Within r²SCAN+rVV10, orthorhombic niobium dioxide bromide (NbO₂Br) (space group Pnma) is found to have a principal EFG component Vzz at the Nb site of -15.0 ×10²¹ V/m², an asymmetry parameter of the electric field gradient at Nb of 0.93, a Nb NQCC (absolute value) of 116 MHz, a max. NQR freq. (Nb) of 17.9 MHz, a principal EFG component Vzz at the Br site of -25.4 ×10²¹ V/m² and an asymmetry parameter of the electric field gradient at Br of 0.22.
orthorhombic platinum indium antimonide (Pt₂InSb) (space group Pbcm) was studied in r2SCAN meta-GGA, where its formation energy per atom equals -0.6 eV/atom.
rhombohedral Sc₈P₃OS₃ (space group R-3m) was studied in r2SCAN meta-GGA, where its ε1 at 633 nm equals -0.36 and its imaginary part of the dielectric function at 633 nm equals 6.4.
Within r2SCAN meta-GGA, cubic RbTe₂O₆ (space group Fd-3m) is found to have a Te–O nearest-neighbor distance of 1.97 Å and a Rb–O nearest-neighbor distance of 3.19 Å.
Within r²SCAN+U+rVV10, monoclinic potassium silver copper chloride (KAgCuCl₅) (space group C2/c) is found to have an energy above the convex hull of 66 meV/atom and a calculated density of 3.21 g/cc.
C6H7NS (space group Pc) was studied in r²SCAN+rVV10, where its hole eff. mass (10° from a) equals 1.8 m_0, its hole effective mass along the b axis equals 10 m_0 and its hole effective mass mh* at 10° from the (001) normal equals 11 m_0.
rhombohedral Ba₃LaInW₂O₁₂ (space group R3m) was studied in r2SCAN meta-GGA, where its calculated slope of the minimum direct gap vs. ln(V/V0) equals -4.85 eV and its bulk modulus B equals 131 GPa.
tetragonal barium calcium bismuth selenide (Ba₂Ca₂Bi₂Se) (space group I4/mmm) was studied in HSE06 hybrid DFT, where its calculated energy band gap equals 0.9 eV.
Within HSE06 hybrid DFT, dolomite-type barium titanium borate is found to have a calculated energy band gap of 4.2 eV.
Within r²SCAN+rVV10, monoclinic C₆H₁₀N₂S₂ (space group C2/c) is found to have a conduction-band density-of-states effective mass of 5.4 m_0, a conduction-band effective DOS at 300 K of 3.1e+20 per cm³, a ΔE to next CB of 0.00 eV, a hole mass of 6.8 m_0, a mdh* of 11 m_0 and a 300 K effective density of valence-band states NV of 8.6e+20 per cm³.
hexagonal Y₃Mg₃PdCuAl (space group P-6) was studied in r2SCAN meta-GGA, where its plasma energy ħω_p equals 3.57 eV, its Fermi velocity vF (rms) equals 3.57 ×10⁵ m/s, its ρ0 × λ equals 15.8 ×10⁻¹⁶ Ω m², its smallest principal plasma frequency equals 2.72 eV, its maximum plasma frequency equals 4.83 eV and its ρλ product along the best axis equals 9.07 ×10⁻¹⁶ Ω m².
monoclinic rubidium lead neptunium sulfide (Rb₃Pb₂NpS₆) (space group C2/m) was studied in r²SCAN+rVV10, where its volume per atom equals 29 Å³ per atom.